First-principles data

Formula  Space group  System  Method  Remark  Result
monoclinic ZrO2  -  germanium-on-zirconium substitution next to a nitrogen-on-oxygen substitution  hybrid DFT (HSE06)  -  E_b (energy released on pairing) for Fermi energy at mid-gap 0.41 eV; E_b (energy released on pairing) for Fermi energy at the conduction band edge -0.59 eV; E_b (energy released on pairing) for neutral defects 0.74 eV
BaSb2B2O7  R32  samarium-on-antimony substitution  r2SCAN with HSE06 band edges  4f levels left out  (+/0) defect level above the top of the valence band 0.57 eV; (+/0) defect level below the bottom of the conduction band 3.02 eV
zincblende InP  -  beryllium-on-indium substitution next to a zinc-on-indium substitution  DFT (r2SCAN)  -  ΔE relative to the closest pair (lowest found, q = -2, d = 5.91 Å) -0.12 eV
CaCu4P3  P4/mmm  (100) surface, ending in Cu2P2 over CaCu2P  DFT (r2SCAN)  -  work function φ 4.87 eV
CsSmSiS4  P212121  antisite silicon on the sulfur sublattice, 4a site at (0.12, 0.07, 0.22)  hybrid DFT (HSE06)  4f levels left out  (2+/+) defect level above the top of the valence band 1.50 eV; (2+/+) defect level below the bottom of the conduction band 2.32 eV; (+/0) defect level above the top of the valence band 1.89 eV; (+/0) defect level below the bottom of the conduction band 1.93 eV; (0/−) defect level above the top of the valence band 2.82 eV; (0/−) defect level below the bottom of the conduction band 1.00 eV
Li2SrGeS4  I-42m  fluorine-on-sulfur substitution  hybrid DFT (HSE06)  -  (+/−) defect level above the top of the valence band 2.11 eV; (+/−) defect level below the bottom of the conduction band 1.14 eV
corundum (Al2O3)  -  gallium-on-aluminum substitution  hybrid DFT (HSE06)  -  (+/0) defect level above the top of the valence band 0.16 eV; (+/0) defect level below the bottom of the conduction band 7.94 eV
monoclinic Ga2S3  Cc  vacancy on the gallium sublattice, 4a position (0.16, 0.4, 0.49), optimal growth conditions for forming this defect  r2SCAN with HSE06 band edges  further charges may be stable  formation energy with the Fermi level at midgap 1.43 eV
scheelite-type ScVO4  I41/a  zirconium-on-scandium substitution  r2SCAN with HSE06 band edges  further charges may be stable  PL FWHM (300 K, hole capture, initial charge 0) 0.60 eV
KTbS2  R-3m  antisite potassium on the terbium sublattice  DD-RSH-CAM  4f levels left out  (0/−) defect level above the top of the valence band 0.98 eV; (0/−) defect level below the bottom of the conduction band 2.97 eV; (−/2−) defect level above the top of the valence band 1.02 eV; (−/2−) defect level below the bottom of the conduction band 2.92 eV
ordered Mg0.5Cd0.5Te  Pmc21  lithium-on-magnesium substitution  r2SCAN+rVV10 with HSE06 band edges  -  (0/−) defect level above the top of the valence band 0.24 eV; (0/−) defect level below the bottom of the conduction band 2.17 eV
anatase TiO2  -  oxygen–titanium divacancy  hybrid DFT (HSE06)  the host may rearrange around v_O–v_Ti(+1); the host may rearrange around v_O–v_Ti(0)  metastable (+/0) defect level above the top of the valence band 1.74 eV; metastable (+/0) defect level below the bottom of the conduction band 1.91 eV